formula & symmetry & theory & wavelength at the reflectance minimum [nm] & R_min at the reflectivity dip [%] \\
\hline
holmium digallide & P6/mmm, no. 191 & DFT (r2SCAN) & 440 & 43 \\
Ca2LaNi & Amm2 & DFT (r2SCAN) & 390 & 44 \\
NbGa & Cmcm & DFT (r2SCAN) & 400 & 45 \\
Cu4RhHf & F-43m, no. 216 & DFT (r2SCAN) & 410 & 48 \\
Y5Ca3S8 & R-3m, no. 166 & DFT (r2SCAN) & 450 & 3 \\
Sn3Pd2RhY3 & P-62m, no. 189 & DFT (r2SCAN) & 520 & 44 \\
Ca2IrCuAl4 & Amm2 & DFT (r2SCAN) & 500 & 44 \\
SnRh5LaP2 & P4/mmm, no. 123 & DFT (r2SCAN) & 620 & 48 \\
La2AgAl3 & Cm & DFT (r2SCAN) & 660 & 55 \\
Zn4PdCa2Ge3 & P-4m2, no. 115 & DFT (r2SCAN) & 720 & 40 \\
Ca3Ag3AsP2 & P-62m & DFT (r2SCAN) & 630 & 35 \\
Ni9Ca5P7 & P-6, no. 174 & DFT (r2SCAN) & 480 & 39 \\
Be3Ni2Lu & P6/mmm, no. 191 & DFT (r2SCAN) & 440 & 47 \\
titanium & R-3m, no. 166 & DFT (r2SCAN) & 410 & 51 \\
Sn2Zn2Ba & I4/mmm, no. 139 & DFT (r2SCAN) & 450 & 55 \\
GaAu2SrGe & P4/nmm, no. 129 & DFT (r2SCAN) & 660 & 52 \\
CuSe & F-43m & DFT (r2SCAN) & 500 & 9 \\
Sn3AsTe2 & I4/mmm & r2SCAN+rVV10 & 490 & 69 \\
In5PtSc & P4/mmm, no. 123 & DFT (r2SCAN) & 440 & 55 \\
Bi2HfBa & R-3m, no. 166 & r2SCAN+rVV10 & 540 & 36 \\
PtSr4AsO & I4mm, no. 107 & r2SCAN+rVV10 & 540 & 25 \\
hcp rhenium & P63/mmc, no. 194 & DFT (r2SCAN) & 410 & 52 \\
Zn2Au & Cmcm, no. 63 & DFT (r2SCAN) & 550 & 60 \\
InZnAuLa & F-43m, no. 216 & DFT (r2SCAN) & 420 & 41 \\